α-PbO<sub>2</sub>-type TiO<sub>2</sub> with 4 In and 4 Sb both substituting for Ti per 8 formula units, lowest-energy configuration found, relaxed to zero stress, space group P2/c by r2SCAN+rVV10 (remark: not checked against measurements; the α-PbO2-type cell's phonons weren't tested) -> average bond length at the In sites 2.155 Å, In effective coordination number 6, average bond length at the Sb sites 1.991 Å, Sb effective coordination number 5.9
SrTiO<sub>3</sub> (perovskite, 8 f.u.) with 1 In-for-Ti and 1 Ta-for-Ti substitutions, relaxed to zero stress, lowest-energy configuration sampled, SG P1 by r2SCAN+rVV10 (remark: not checked against measurements; functionals give different space groups) -> average bond length at the In sites 2.105 Å, minimum first-shell bond length R<sub>min</sub> of In 2.097 Å, In effective coordination number 6, Δr<sub>max</sub>(In) from the ideal site 0.02 Å, Δr<sub>max</sub>(O) from the ideal site 0.43 Å
the 180° domain wall on (21-30) in wurtzite InN, an IDB* with a kink every 2½ cells, whose step moves those kinks, at +2% biaxial strain across the polar axis by r2SCAN+rVV10 (remark: one structure has almost no gap) -> ⟨d(In)⟩ in the domain interior 2.176 Å, In mean bond length (domain wall) 2.175 Å, average bond distance around In in the transition state of domain-wall migration 2.184 Å